Calculated properties

rev-vdW-DF2//r2SCAN+rVV10 run on H-passivated Si(001)-2×1, reaction GeH3SiH3(g) + H* → GeH3* + SiH4(g) (exchange with a surface group; the molecule's Ge atom gives one of its own H atoms to the leaving group, and takes the surface's) at a surface Ge atom next to Ge, 2.36 nm² cell (remark: not checked against measurements) finished: adsorption energy before reaction (negative if bound) = -0.35 eV, reaction energy (from the separated reactants to the separated products) = -0.44 eV, reaction energy (from the separated reactants to the adsorbed products, before desorption) = -0.61 eV, desorption energy of the gaseous product = 0.17 eV
r2SCAN+rVV10 run on Si(111), with one H on each top Si atom, etch step (*Si)SiH2(OH) + HF(g) → *SiH + SiH2F(OH)(g) (HF breaking the last Si-Si back bond), 1.15 nm² cell (remark: not checked against measurements) finished: adsorption energy before reaction (negative if bound) = -0.43 eV, reaction energy (from the separated reactants to the separated products) = -1.30 eV, reaction energy (from the separated reactants to the adsorbed products, before desorption) = -1.48 eV, desorption energy of the gaseous product = 0.18 eV
rev-vdW-DF2//r2SCAN+rVV10 run on clean Ge(001)-2×1, reaction Si3H8(g) → SiH(SiH3)2* + H* (dissociative adsorption) at the two atoms of one dimer (bare Ge and bare Ge), 2.56 nm² cell (remark: not checked against measurements) finished: adsorption energy before reaction (negative if bound) = -0.63 eV, reaction energy (from the separated reactants to the product) = -1.65 eV
RPBE//r2SCAN+rVV10 run on amorphous InGaZnO4 with 6.9 OH per nm², reaction O-Sn(iPr)(NMe2)2* + H2O → O-Sn(iPr)(NMe2)(OH)* + HNMe2 (co-reactant's ligand exchange; following O-H* + Sn(iPr)(NMe2)3 → O-Sn(iPr)(NMe2)2* + HNMe2; the grafted Sn is bonded to two O of the surface), 1.16 nm² cell (remark: not checked against measurements; one patch of a glass that a learned potential made) finished: adsorption energy before reaction (negative if bound) = -0.42 eV, reaction energy (from the separated reactants to the separated products) = -0.68 eV, reaction energy (from the separated reactants to the separated products, at the best site found) = -0.68 eV, reaction energy (from the separated reactants to the adsorbed products, before desorption) = -0.30 eV, desorption energy of the gaseous product = -0.38 eV
HSE06-D3(BJ)//r2SCAN+rVV10 run on hydroxylated monoclinic ZrO2(-111) with 4.5 bridging OH/nm², reaction (O)2Zr(NMe2)2* + H2O → (O)2Zr(NMe2)(OH)* + HNMe2 (co-reactant's ligand exchange; following O-H* + Zr(NMe2)4 → O-Zr(NMe2)3* + HNMe2 and then O-H* + O-Zr(NMe2)3* → (O)2Zr(NMe2)2* + HNMe2; the grafted Zr is bonded to four O of the surface), 1.33 nm² cell (remark: not checked against measurements) finished: adsorption energy before reaction (negative if bound) = -1.41 eV, reaction energy (from the separated reactants to the separated products) = 0.09 eV, reaction energy (from the separated reactants to the separated products, at the best site found) = -0.66 eV, reaction energy (from the separated reactants to the adsorbed products, before desorption) = -1.37 eV, desorption energy of the gaseous product = 1.45 eV
r2SCAN+rVV10 run on hydroxylated α-cristobalite SiO2(101) with 4.9 single silanols per nm², reaction O-Hf(NEtMe)3* + H2 → O-HfH(NEtMe)2* + HNEtMe (co-reactant's ligand exchange; following O-H* + Hf(NEtMe)4 → O-Hf(NEtMe)3* + HNEtMe; the grafted Hf is bonded to one O and one OH of the surface), 1.63 nm² cell (remark: not checked against measurements) finished: adsorption energy before reaction (negative if bound) = -0.08 eV, reaction energy (from the separated reactants to the separated products) = 1.11 eV, reaction energy (from the separated reactants to the separated products, at the best site found) = 0.96 eV, reaction energy (from the separated reactants to the adsorbed products, before desorption) = 0.45 eV, desorption energy of the gaseous product = 0.66 eV
ωB97M-V//r2SCAN+rVV10 run on H-passivated GaN(0001), except at the reaction site, reaction NH3(g) + Cl* → NH2* + HCl(g) (exchange with a surface group; the molecule's H atom bonds to the surface group's Cl atom, and the rest of the molecule stays on the surface) at a surface Ga atom, H on three top atoms in four, a neighbouring Ga bears H, 1.05 nm² cell (remark: not checked against measurements) finished: adsorption energy before reaction (negative if bound) = -2.17 eV, reaction energy (from the separated reactants to the separated products) = 0.74 eV
RPBE//r2SCAN+rVV10 run on otherwise H-covered 4H-SiC(0001), reaction CH3Cl(g) → CH3* + Cl* (dissociative adsorption) at two neighbouring top atoms (bare Si and bare Si), 0.98 nm² cell (remark: not checked against measurements; its electronic state is in doubt) finished: adsorption energy before reaction (negative if bound) = 0.24 eV, reaction energy (from the separated reactants to the product) = -3.84 eV
HSE06-D3(BJ)//r2SCAN+rVV10 run on AlN(10-10), with one OH on each top Al and one H on each top N, reaction O-H* + MoO2Cl2 → O-MoO2Cl* + HCl (first ligand exchange), 0.93 nm² cell (remark: not checked against measurements) finished: adsorption energy before reaction (negative if bound) = -1.73 eV, reaction energy (from the separated reactants to the separated products) = -0.61 eV, reaction energy (from the separated reactants to the separated products, at the best site found) = -0.68 eV, reaction energy (from the separated reactants to the adsorbed products, before desorption) = -0.91 eV, desorption energy of the gaseous product = 0.30 eV
rev-vdW-DF2//r2SCAN+rVV10 run on fluorinated β-Ga2O3(010), with 11.6 F per nm², ligand transfer F* + AlCl(CH3)2 → CH3* + AlFCl(CH3), which hands CH3 to a top Ga atom (originally bonded to 3 F and 2 O; already with 1 CH3 in place of as many F), 1.37 nm² cell (remark: not checked against measurements; the surface is metastable, as it has a lower form) finished: adsorption energy before reaction (negative if bound) = -1.69 eV, reaction energy (from the separated reactants to the adsorbed products, before desorption) = -0.57 eV
RPBE//r2SCAN+rVV10 run on adsorbate-free GaAs(001)-β2(2×4), reaction PH3(g) → PH2* + H* (dissociative adsorption) at the two atoms of one dimer (bare As and bare As), the dimer is a top one, 2.55 nm² cell (remark: not checked against measurements) finished: adsorption energy before reaction (negative if bound) = -0.15 eV, reaction energy (from the separated reactants to the product) = 0.79 eV
rev-vdW-DF2//r2SCAN+rVV10 run on clean Nb(110) slab, etch step CH3Cl(g) → CH3 (on 3 Nb) + Cl (on 3 Nb) (CH3Cl breaking its C-Cl bond), 1.23 nm² cell (remark: not checked against measurements) finished: adsorption energy before reaction (negative if bound) = -0.72 eV, reaction energy (from the separated reactants to the product) = -3.68 eV